Calculated properties

formula & symmetry & system & functional & remark & result \\
\hline
Mg4La5Al & P4/mmm & (110) surface, 8.2 Å film & r2SCAN+SOC & doubtful: it includes the strain energy of another functional's geometry & surface energy 0.82 J/m2 \\
Cu2FeAlO4(11-20) slab & P-3m1, No. 164 & 7.0 Å thick layer & PET-OMat-S (machine-learned potential) & - & surface energy 1.14 J/m2 \\
Y2ScZn & P4mm, No. 99 & neutral C in an interstitial position (C_i), 32 atoms/cell & DFT-HSE06 & - & density of states within about 0.4 eV of the Fermi level 0.844 states/eV per atom \\
La6Co2Pd & P-31m & (11-20) surface, 13.9 Å film & DFT-r2SCAN & - & work function 2.61 eV \\
stannite Cu2ZnSnS4 & - & Ti dopant on a Sn site (TiSn), 1/5 substitution & DFT-PBEsol & - & substitution energy -2.22 eV \\
PdCu5Ag3 & Imm2 & - & DFT-PBEsol & - & computed band gap 0.00 eV \\
Y3RuGa3Ge2(10-10) slab & P-62m, No. 189 & 6.0 Å thick layer & DFT-r2SCAN & - & mean distance to the nearest neighbour 2.695 Å; distance between the film's outermost nuclei 4.779 Å; shortest distance between two atoms 2.638 Å \\
HfPt3S8 & C2/m, No. 12 & - & r2SCAN+D3(BJ) & - & lattice constant a 11.29 Å; lattice constant b 7.045 Å; lattice constant c 8.301 Å \\
Pd6SnSb2(10-10) slab & P-62m, No. 189 & 6.4 Å thick layer & DFT-PBEsol & - & surface energy 1.22 J/m2 \\
TaMoNiAl & F-43m, No. 216 & - & DFT-HSE06 & doubtful: it includes the strain energy of another functional's geometry & formation energy -0.19 eV/atom \\
Al5NAs4(010) slab & Cm, No. 8 & 7.7 Å thick layer & vdW-DF3-opt2 & - & ionization energy 5.49 eV \\
Fe5Al2Si & Fmmm, No. 69 & Ga dopant on an Al site (GaAl), 1/8 substitution & PET-OMat-S (machine-learned potential) & - & substitution energy 0.63 eV \\